Calculations on SrAsH in No. 160 with GLLB-SC yield a computed E_g^dir of 2.770 eV.

With GGA-PBEsol, we obtain for Ga3BN2P2 in No. 115 (on the lattice of Al3BN2P2) a computed energy band gap of 0.34 eV.

With r²SCAN, we obtain for HfSi2GeO8 in Cmm2 (at 4.5 GPa) (remark: doubtful: two programs disagree under PBEsol) a lowest Γ-point phonon frequency excluding acoustic modes (imaginary reported as negative) of 51.23 cm⁻¹.

Calculations on Au4In7Sb in No. 215 with GGA-PBEsol yield a v_L (polycrystal) of 3.084 km/s, a transverse elastic wave velocity in the polycrystal of 1.346 km/s and a Debye temperature derived from elastic moduli of 157.5 K.

Calculations on TaTiNb4Si4 in No. 83 (+0.5% biaxial strain in the (001) plane) with HSE03 yield a N(E) within ~0.2 eV of E_F of 0.439 states/eV per atom, an energy difference ΔE with respect to the unstrained lattice of 1.060 meV/atom and a mean biaxial stress (tension positive) of 2.027 GPa.

With r2SCAN+rVV10, we obtain for MnAg2AuS4 in I-42m (+1% biaxial strain in the (001) plane, other dimensions held) a magnetization M of 0.27 μB/atom.

With HSE, we obtain for CsSbS2 in R3m a computed energy band gap of 1.26 eV.

Calculations on CoNi2Ga in No. 123 (-3% uniaxial strain along [001]) with rVV10 yield a magnetization M of 0.49 μB/atom.

Calculations on Rh2InSn3 in No. 42 with r²SCAN yield a V/N of 19.7 Å^3/atom.

Calculations on Ag2PbSiS2Se2 in No. 42 with DFT-LDA yield a computed energy band gap of 0.90 eV.

Calculations on Rb2Sc2F4Br3Cl in No. 107 with DFT-LDA yield a heat of formation of -3.17 eV per atom.

With HSE, we obtain for LaPtGe2Sn in No. 107 a V/N of 22.0 Å^3/atom.

Calculations on half-Heusler LiAlSn with AM05 yield a lowest Γ-point phonon frequency excluding acoustic modes (imaginary reported as negative) of 268.0 cm⁻¹.

Calculations on LiMoOsAl in F-43m (-1.2% biaxial strain in the (001) plane) with MS0 yield a V/N of 13.4 Å^3/atom.

Calculations on Al5As4Sb in No. 82 (-1.6% uniaxial strain along [001]) with DD-RSH-CAM yield a computed E_g^dir of 2.475 eV.

With HSE06+D3, we obtain for GaSCl in P21/m (on the lattice of AlSCl) (remark: without LO-TO splitting) a highest Γ-point phonon frequency of 445 cm⁻¹.